Computed values

Task: estimate the transition-state theory on rev-vdW-DF2//r²SCAN+rVV10 result for the reaction O-H* + SiH3(nBu) → O-SiH2(nBu)* + H2 (SiH3(nBu) = butylsilane) on methylated a-SiO₂ representing SiOCH, with surface densities of 2.8 nm⁻² for Si-CH₃ and 1.4 nm⁻² for OH (10 Pa gas pressure, 1.45 nm² cell) (remark: this method missed its lab check on sticking probabilities; one patch of a glass that a learned potential made; the slab may have a lower form).
Answer: log10 of the net rate per site in s⁻¹, ignoring competing reactions (150 °C) -13.3, log10 of the net rate per site in s⁻¹, ignoring competing reactions (250 °C) -11.1, log10 of the net rate per site in s⁻¹, ignoring competing reactions (350 °C) -9.5 and log10 of the net rate per site in s⁻¹, ignoring competing reactions (450 °C) -8.4

Task: estimate the r²SCAN+rVV10//rev-vdW-DF2 result for the reaction ScCl3* + H* → ScCl2* + HCl* on Al/Sc-terminated Al3Sc(111) precovered with 10.3 H per nm² (lateral cell area: 1.16 nm²) (remark: the same calculation in rev-vdW-DF2 missed its lab check on clean surfaces' barriers; the barrier may be far too high, as the path may not begin at the reactant's lowest pose; the layer rearranges into a higher form than its reference, and a lower one may exist; the saddle is mainly another motion than the bond's breaking).
Answer: activation barrier from the separately adsorbed reactants 2.63 eV

Task: estimate the r²SCAN ΔSCF on HSE06 geometries result for a Si atom (bonded to 3 C at 1.88 to 1.89 Å; 0.0 Å from the defect's centre; 0.8 Å into the 4H-SiC from the interface at the Si face (0001) of 4H-SiC) at a Si dangling bond (backed by three C) (charge 0; spin moment 1 μB; 0.8 Å into the 4H-SiC from the interface at the Si face (0001) of 4H-SiC) in a stack of model 2 of a 4H-SiC slab with SiO₂-covered polar surfaces (remark: atoms' shifts narrowly missed their lab check; one small model of the interface; the mean of any spin-split line; the frozen core made Si's shifts 12% too large in test molecules).
Answer: core-level Si 2p binding-energy shift (relative to the mean line inside the 4H-SiC without the defect) -0.25 eV

Q: What does binary-encounter-Bethe (BEB) theory on Hartree-Fock orbitals with an ωB97M-V threshold give for gaseous Ir(hfac)(C2H4) (name: (ethylene)(hexafluoroacetylacetonato)iridium) (remark: not checked against measurements; Hartree-Fock's electronic state may differ from DFT's)?
A: The total electron-impact ionization cross section at 50 eV is 22.2 Å², the total electron-impact ionization cross section at 70 eV is 25.1 Å², the total electron-impact ionization cross section at 100 eV is 26.0 Å², the total electron-impact ionization cross section at 200 eV is 22.6 Å², the total electron-impact ionization cross section at 500 eV is 14.3 Å² and the total electron-impact ionization cross section at 1000 eV is 8.99 Å².

Q: What does rev-vdW-DF2 give for Hf(OEt)4 adsorbed on Ru(0001), with a full layer of H in fcc hollows (adsorbed without dissociation, 0.63/nm²) (remark: not checked against measurements; counts from the monomer, though the vapour can be largely dimers; at best metastable, as a reacted form is lower in r2SCAN+rVV10)?
A: The adsorption energy (negative if bound) is -0.86 eV.

Task: estimate the ωB97M-V without VV10//ωB97X-D3(BJ) result for gaseous Zr(CF3)(OMe)3 (name: trimethoxo(trifluoromethyl)zirconium) (remark: not checked against measurements).
Answer: mean static electronic polarizability 16.6 Å³

Task: estimate the transition-state theory on ωB97M-V//r²SCAN+rVV10 result for the reaction Si-H* + HfCl4 → Si-HfCl3* + HCl on Si(100)-(2×1), with one H on each dimer atom (1.18 nm² cell, gas at 10 Pa) (remark: r2SCAN+rVV10 missed its lab check on sticking probabilities; with estimated vibrations).
Answer: log10 of the net rate per site in s⁻¹, ignoring competing reactions (150 °C) -16.2, log10 of the net rate per site in s⁻¹, ignoring competing reactions (250 °C) -13.2, log10 of the net rate per site in s⁻¹, ignoring competing reactions (350 °C) -11.1 and log10 of the net rate per site in s⁻¹, ignoring competing reactions (450 °C) -9.6

Q: What does optB88-vdW//r²SCAN+rVV10 give for the reaction Ru(tmm)(CO)3 → Ru(tmm)(CO)2* + CO (Ru(tmm)(CO)3 = tricarbonyl(trimethylenemethane)ruthenium) on amorphous Al2O3 with 7.2 F per nm² (1.11 nm² cell) (remark: not checked against measurements; one patch of a glass that a learned potential made; the slab has a lower form)?
A: The reaction energy (from the separated reactants to the adsorbed products) is 0.17 eV, the reaction energy (from the separated reactants to the separated products) is 0.40 eV and the desorption energy of the gaseous product is 0.22 eV.

Q: What does PBE0-D3(BJ) give for the gas-phase reaction TiI3 → TiI2 + I?
A: The bond dissociation enthalpy at 298 K is 279.2 kJ/mol and the reaction entropy at 298 K and 1 bar is 130 J/(mol K).

Task: estimate the RPA+rSE@PBEsol//r²SCAN+rVV10 result for AlCl₃ adsorbed on hydroxylated monoclinic HfO₂(-111), with 2.3 terminal OH, 2.3 bridging OH and 2.3 H₂O per nm² (adsorbed without dissociation, 0.76/nm²) (remark: not checked against measurements; counts from the monomer, though the vapour can be largely dimers; a bond of the surface opens).
Answer: adsorption energy (negative if bound) -2.81 eV

Q: What does ωB97M-V//ωB97X-D3(BJ) give for the gas-phase dissociative ionization e⁻ + PCl2(SH) → PCl(SH) + Cl⁺ + 2 e⁻ (remark: not checked against measurements)?
A: The thermochemical threshold energy at 0 K is 16.28 eV.

Q: What does rev-vdW-DF2 give for CH₃NH(a) → CH₂NH(a) + H(a) on TiN(100)-N/Ti?
A: The C-H distance in the transition state (breaking bond) is 2.27 Å, the magnitude of the transition state's imaginary frequency (rigid slab) is 64 cm-1, the net Bader charge on the adsorbate in the transition state is -0.56 e and the zero-point correction to the forward barrier is -0.11 eV.

Q: What does optB88-vdW//rev-vdW-DF2 give for the reaction RhCp(CO)2(g) + 2 Al(CH3)3(g) → RhAl(s) + AlCp(g) + 2/3 CH2CHCCH(g) + 2 CO(g) + H2(g) + 10/3 CH4(g) (remark: this method missed its lab check, putting depositions too far uphill)?
A: The electronic reaction energy is 0.62 eV, the reaction free energy with each gas at 1 bar (200 °C) is -2.23 eV, the reaction free energy with each gas at 1 bar (300 °C) is -2.76 eV and the reaction free energy with each gas at 1 bar (400 °C) is -3.28 eV.

Task: estimate the scalar-relativistic MP2 result for a single gas-phase pair of neutral H and Ca atoms (ΔE = E_pair − ΣE_atom, lowest electronic state identified) (remark: not checked against measurements).
Answer: interaction energy (0.05 Å apart) 4121.2 eV, interaction energy (0.07 Å apart) 2639.1 eV, interaction energy (0.1 Å apart) 1580.5 eV, interaction energy (0.125 Å apart) 1120.9 eV, interaction energy (0.15 Å apart) 837.3 eV and interaction energy (0.2 Å apart) 520.3 eV

Task: estimate the B2GP-PLYP-D3(BJ)//ωB97X-D3(BJ) result for the gas-phase dissociative ionization e⁻ + InH(NEt2) → In(NEt2)⁺ + H + 2 e⁻ (remark: not checked against measurements).
Answer: thermochemical threshold energy at 0 K 7.64 eV

Q: What does r²SCAN molecular dynamics give for the recoil ejection of NH4 from the surface of β-Si3N4(0001) with 6.0 NH2 and 6.0 NH per nm², then modified (added HCl: 2.7 per nm²) (kick along the outward normal to the group NH4 as a whole, which has no covalent bonds to the surface and whose N lies 1.01 Å below the highest atom, 1.50 nm² cell at 0 K, one trajectory after a recoil of 5.961 eV)?
A: The largest displacement in the slab (as the NH4 comes clear) is 0.09 Å.

Task: estimate the harmonic transition-state theory on optB88-vdW//rev-vdW-DF2 result for the surface reaction SiF₃N(CH₃)₂* → SiF₂N(CH₃)₂* + F* on the Si-terminated MnP-type RhSi(011) surface (axes b < a < c) (remark: the same calculation in rev-vdW-DF2 missed its lab check on barriers; the saddle is mainly another motion than the bond's breaking).
Answer: log10 of the forward rate constant in s⁻¹ (200 °C) 9.3, log10 of the forward rate constant in s⁻¹ (300 °C) 9.8, log10 of the forward rate constant in s⁻¹ (400 °C) 10.2, log10 of the backward rate constant in s⁻¹ (300 °C, per site at unit coverages) -1.4 and log10 of the reaction probability per collision from the gas (300 °C) -0.6

Q: What does ωB97M-V//ωB97X-D3(BJ) give for the gas-phase dissociation SnEt⁺ → Sn + C2H5⁺ (remark: not checked against measurements; an atom's spin-orbit lowering may be too small)?
A: The dissociation energy at 0 K is 3.38 eV.

Q: What does PBE0-D3(BJ)//ωB97X-D3(BJ) give for gaseous RhCl3⁻ (quartet, anion of: rhodium trichloride) (remark: a ground state's spin is unsure)?
A: The electronic energy of the doublet relative to the quartet is 0.12 eV.

Q: What does r²SCAN with HSE06 band edges give for a substitutional Sb impurity at the Ga site (SbGa) in zinc blende gallium arsenide (F-43m, #216) (Δμi = 0 for all elements, relative to the elemental phases) (remark: not checked against measurements)?
A: The formation energy with Fermi level in mid gap is 2.53 eV and the most stable charge with Fermi level in mid gap is 1 e.

Q: What does DD-PBE0 on HSE06 geometries give for a vacancy of N next to interstitial H in h-BN (P63/mmc) (at the measured lattice, charge -1, spin 1/2, about Cs symmetry, nucleus: B with 3 N at 1.44 to 1.47 Å, 2.67 Å from the atom with the most spin, mean of 2 alike)?
A: The isotropic ¹¹B hyperfine coupling a is 1.77 MHz, the axial ¹¹B hyperfine coupling b (A∥ = a + 2b) is 0.82 MHz, the quadrupole coupling eQVzz/h of ¹¹B is 3.60 MHz and the net spin on the atom (in its Voronoi cell) is 0.014 electrons.

Task: estimate the harmonic transition-state theory on optB88-vdW//rev-vdW-DF2 result for the reaction BH3* → BH2* + H* on Mo(110) precovered with 10.7 O per nm² (1.12 nm² cell) (remark: the same calculation in rev-vdW-DF2 missed its lab check on clean surfaces' barriers; the layer has a lower arrangement that the search missed; the barrier may be far too high, as the path may not begin at the reactant's lowest pose; the layer rearranges into a higher form than its reference, and a lower one may exist; the barrier may be too low, as DFT didn't follow the whole path; any barrier to entering the layer is left out).
Answer: log10 of the reaction probability per collision from the gas (300 °C, if the layer doesn't block it) 0.0

Q: What does r²SCAN+rVV10//rev-vdW-DF2 give for CO on the Si/Ti-terminated C54 TiSi₂(131) surface (a < b < c setting) (remark: the same calculation in rev-vdW-DF2 missed its lab check on binding energies)?
A: The harmonic free energy of adsorption at 10 Pa (200 °C) is -0.71 eV, the harmonic free energy of adsorption at 10 Pa (300 °C) is -0.47 eV and the harmonic free energy of adsorption at 10 Pa (400 °C) is -0.22 eV.

Q: What does ωB97M-V//ωB97X-D3(BJ) give for the gas-phase dissociative electron attachment e⁻ + Hf(OMe)4(NCMe) → Hf(OMe)3(NCMe) + OCH3⁻ (NCMe: acetonitrile) (remark: not checked against measurements)?
A: The thermochemical threshold energy at 0 K is 2.84 eV.

Task: estimate the HSE06 result for Ta on Zn's site in zinc-blende ZnSe (F-43m) (remark: a further charge may be stable).
Answer: highest stable charge 3 e and lowest stable charge 0.00 e

Task: estimate the scalar-relativistic ωB97M-V result for a single gas-phase pair of neutral Ca and Ta atoms (energies in the center-of-mass system, collision at zero impact parameter, lowest state found) (remark: not checked against measurements; lacks spin-orbit coupling, which matters here).
Answer: distance of closest approach (at 1 eV) 2.261 Å, distance of closest approach (at 3 eV) 1.956 Å, distance of closest approach (at 10 eV) 1.637 Å, distance of closest approach (at 30 eV) 1.371 Å and distance of closest approach (at 100 eV) 1.081 Å

Task: estimate the scalar-relativistic r²SCAN result for a single gas-phase pair of neutral He and Re atoms (lowest electronic state identified).
Answer: highest occupied orbital energy (2.4 Å apart) -4.60 eV, highest occupied orbital energy (2.6 Å apart) -4.68 eV, highest occupied orbital energy (2.8 Å apart) -4.75 eV, highest occupied orbital energy (3 Å apart) -4.80 eV and highest occupied orbital energy (3.25 Å apart) -4.84 eV

Task: estimate the r²SCAN+rVV10 result for α-PbO2-type TiO2 with 2 La for Ti and 1 O vacancy in 16 formula units (lowest arrangement found, stress-free) (remark: this method missed its lab check; the rutile cell is partly reconstructed; the rutile cell can't hold a distortion that may lower it; the α-PbO2-type cell is partly reconstructed; these methods wrongly put other TiO2 phases below rutile; the α-PbO2-type cell's phonons weren't tested).
Answer: energy relative to the rutile phase -138.5 meV per formula unit

Q: What does r²SCAN ΔSCF on HSE06 geometries give for an O atom (bonded to 1 Si at 1.63 Å and 2 Hf at 2.13 to 2.20 Å; 4.6 Å from the defect's centre; 1.0 Å into the amorphous HfO2 from the interface) at an O vacancy (charge -1; spin moment 1 μB; 3.1 Å into the amorphous SiO2 from the interface) in a stack of amorphous HfO₂ on an amorphous SiO₂ substrate (remark: atoms' shifts narrowly missed their lab check; one small model of the interface; the mean of any spin-split line)?
A: The core-level O 1s binding-energy shift (relative to the same atom without the defect) is -0.33 eV.

Task: estimate the HSE06 on r²SCAN+rVV10 geometries result for the 180° ferroelectric domain wall parallel to (100) in the polar orthorhombic (Pca2_1) phase of Hf₀.₅Zr₀.₅O₂ (with the tetragonal pattern reversed and the polar layers in register, cations ordered in planes that alternate along c, at -3% biaxial strain across the polar axis) (remark: not checked against measurements).
Answer: calculated band gap (of a single domain, on the supercell's k-mesh) 5.61 eV, calculated band gap (with the walls, on the supercell's k-mesh) 5.48 eV, valence band edge relative to a single domain's 0.06 eV and conduction band edge relative to a single domain's -0.07 eV

Task: estimate the LAK on r²SCAN geometries result for an In atom (bonded to 4 O and 1 H; to 5 O without the defect; 2.07 Å from the defect) at an O vacancy holding two H (charge 0; as two H on metals; the missing O was bonded to 2 In, 1 Ga and 1 Zn; nearest metals Zn at 2.0 Å, Ga at 2.4 Å, In at 2.5 Å, In at 2.5 Å and Ga at 3.3 Å) in low-density amorphous InGaZnO₄ (4.75 g/cm³) (remark: such values missed their lab check, which had only other elements; a learned potential made the glass).
Answer: quadrupole coupling C_Q of ¹¹⁵In 308 MHz

Q: What does r²SCAN give for copper (Fm-3m, #225) ([210] tensile deformation with full transverse and shear relaxation)?
A: The distance between the Cu-Cu neighbours that the load stretches most (at 8.8% tensile strain) is 2.741 Å and the distance between the Cu-Cu neighbours that the load stretches most (at 10% tensile strain) is 2.779 Å.